chlorothionite K₂CuSO₄Cl₂ / r2SCAN (remark: without LO-TO splitting) / highest optical phonon frequency at Γ: 1198 cm⁻¹
GaMg₂SbN₄ (#31) / r2SCAN / electron Fröhlich coupling constant: 0.482 / electron polaron binding energy: 41 meV / e⁻ polaron eff. mass: 0.22 m_0 / Fröhlich electron-phonon coupling parameter for holes: 1.62 / hole polaron binding energy: 141 meV / effective mass of the hole polaron: 2.8 m_0
BeCu₂SiTe₄ (#121) / r2SCAN+rVV10 / calculated minimum direct band gap with spin-orbit coupling: 0.36 eV
Mn₂ZnMgO₆ (#146), T = 600 K / r2SCAN+U / third-order anharmonic force in classically sampled thermal configurations as a percent of the harmonic force: 19 / four-phonon scattering as a percentage of all scattering of heat-carrying phonons: 14 / 100 × κ_C/(κ_P + κ_C): 9
AgBO₂ (#9), holes / HSE06 + spin-orbit coupling / Seebeck coefficient α for a doping density of 1e+18/cm³ at 600 K: 653 μV K⁻¹ / Seebeck coefficient α for a doping density of 1e+19/cm³ at 600 K: 455 μV K⁻¹ / Seebeck coefficient α for a doping density of 1e+20/cm³ at 600 K: 259 μV K⁻¹ / Seebeck coefficient α for a doping density of 1e+21/cm³ at 600 K: 82 μV K⁻¹
FeCa₂N₂ (#12), T = 600 K / r2SCAN / κ_lat: 4.7 W/(m K) / lattice thermal conductivity without isotope scattering: 4.8 W/(m K) / lattice thermal conductivity κ_L for 100 nm grains: 3.6 W/(m K) / thermal diffusivity of the lattice: 1.9 mm²/s / isochoric heat capacity per unit volume: 2.51 MJ/(m³ K) / heat-capacity-weighted anharmonic linewidth-to-frequency ratio in percent: 3.4
LiRhO2 (Fd-3m) / r2SCAN (remark: without LO-TO splitting) / highest optical phonon frequency at Γ: 538 cm⁻¹
CaTaWO6 (P42nm) / r2SCAN+U / highest lattice vibrational frequency: 870 cm⁻¹ / first moment of the normalized phonon density of states: 364 cm⁻¹ / Debye temperature from the mean lattice vibrational frequency: 699 K / largest phonon band gap: 28 cm⁻¹ / energy of zero-point lattice vibrations: 67.7 meV per atom / mass-specific isochoric heat capacity at 298 K: 0.340 J g⁻¹ K⁻¹
In₂CdSe₄ (#121) / r2SCAN+rVV10 and r2SCAN / Raman shift of the strongest line: 133 cm⁻¹ / integrated intensity of the strongest Raman line as a percentage of the total: 49 / Raman efficiency of the strongest peak: 4500 ×10⁻⁹ per cm per sr / Raman efficiency summed over all modes: 9100 ×10⁻⁹ per cm per sr / directionally averaged high-frequency permittivity: 6.80
AgCSO3F3 (R-3), holes / HSE06 + spin-orbit coupling / Seebeck coefficient α for a doping density of 1e+18/cm³ at 900 K: 763 μV K⁻¹ / Seebeck coefficient α for a doping density of 1e+19/cm³ at 900 K: 564 μV K⁻¹ / Seebeck coefficient α for a doping density of 1e+20/cm³ at 900 K: 366 μV K⁻¹ / Seebeck coefficient α for a doping density of 1e+21/cm³ at 900 K: 164 μV K⁻¹
CuPtGaO4 (Imma) / r2SCAN + spin-orbit coupling (remark: The undoped crystal's own electrons and holes change the coefficient by 10 μV/K or more up to 10¹⁹ per cm³ at 600 K and up to 10²⁰ at 900 K, and the second set's often at heavier doping and lower temperature too. Those values, of which some even have their sign reversed, hang on the gap, and on giving electrons and holes the same relaxation time. r2SCAN usually makes a gap too narrow. HSE06 gives these bands a gap of 1.43 eV; The holes are so heavy that they may hop rather than move in bands, which the calculation assumes) / intrinsic c-axis thermopower at 300 K: -583 μV K⁻¹ / intrinsic c-axis thermopower at 600 K: -369 μV K⁻¹ / intrinsic c-axis thermopower at 900 K: -299 μV K⁻¹
RbAuSe₂O₈ (#12) / r2SCAN / static dielectric constant κ: 6.5